DFT results

CaCuZnAl in R3m, neutral Cu vacancy, 32-atom cell, from the pure elements / LDA (remark: doubtful: it includes the strain energy of another functional's geometry) / ΔE$_{f}$: 1.02 eV
germanium monosulfide (GeS), $\mathrm{Va_{S}}^{0}$ center in a sheet, 32-atom cell, Ge-rich / HSE06 (remark: doubtful: it includes the strain energy of another functional's geometry) / ΔE$_{f}$: 2.04 eV
AgMnTiS$_{4}$ in Imma, orthorhombic, $\mathrm{Mn_{i}}^{0}$ center, 28-atom cell, from the pure elements / AM05 (remark: doubtful: it includes the strain energy of another functional's geometry) / ΔE$_{f}$: 0.73 eV
NaLiPo in P4/nmm, neutral Na vacancy, 24-atom cell, from the pure elements / r2SCAN / ΔE$_{f}$: 2.39 eV
Cu$_{2}$GaAlTe$_{4}$ in I$\bar{4}$2m, tetragonal, $\mathrm{Va_{Te}}^{0}$ center, 32-atom cell, from the pure elements / HSE06 (remark: doubtful: it includes the strain energy of another functional's geometry) / ΔE$_{f}$: 2.92 eV
Rb$_{2}$KYF$_{6}$ in P2$_{1}$/c, monoclinic, $\mathrm{Xe_{i}}^{0}$ center, 40-atom cell, from the pure elements / HSE06 / ΔE$_{f}$: 1.89 eV
Zr$_{3}$S$_{4}$Se$_{2}$ in P$\bar{3}$m1, trigonal, $\mathrm{Va_{Zr}}^{0}$ center (next to 6 S), 36-atom cell, from the pure elements / r2SCAN (remark: doubtful: it includes the strain energy of another functional's geometry) / ΔE$_{f}$: 9.88 eV
HfTaW2Si2 in Fmm2, neutral Ta-on-W antisite, 36-atom cell, from the pure elements / mBEEF (remark: doubtful: it includes the strain energy of another functional's geometry) / ΔE$_{f}$: -0.79 eV
Ni$_{4}$Cu$_{3}$Al in Pmm2, orthorhombic, $\mathrm{Ni_{Al}}^{0}$ center, 32-atom cell, from the pure elements / HSE06 (remark: doubtful: it includes the strain energy of another functional's geometry) / ΔE$_{f}$: 1.13 eV
Hg$_{2}$Zn$_{6}$S$_{5}$Se$_{3}$ in R3m, rhombohedral, $\mathrm{Va_{S}}^{0}$ center (site 1 of 5), 48-atom cell, from the pure elements / r2SCAN+rVV10 / ΔE$_{f}$: 0.96 eV
TeSe$_{2}$ in C2, monoclinic, $\mathrm{Va_{Te}}^{0}$ center, 24-atom cell, Te-rich / r2SCAN+D3(BJ) / ΔE$_{f}$: 1.46 eV
Ni$_{2}$HfGe$_{2}$ in P4/nmm, tetragonal, $\mathrm{Va_{Ni}}^{0}$ center (4-fold site), 40-atom cell, from the pure elements / PBEsol / ΔE$_{f}$: 1.07 eV